r2SCAN run on amorphous InGaZnO4 of low density (5.53 g/cm³), O vacancy holding one H (charge 0; as H on metal; the missing O was bonded to 1 In, 2 Ga and 1 Zn; nearest metals Ga at 1.8 Å, In at 2.5 Å, Ga at 2.6 Å, Zn at 2.6 Å and Zn at 3.3 Å) (remark: not checked against measurements; a learned potential made the glass; it may ionize in a larger cell; this form is never the stable one in HSE06) finished: standard deviation of the whole ESR pattern from In, Ga and H hyperfine splittings = 455.7 mT, standard deviation of the whole ESR pattern from In, Ga and H hyperfine splittings (without the nucleus that adds most) = 11.5 mT, participation ratio of the spin (as a share of a cell of about 170 atoms) = 0.036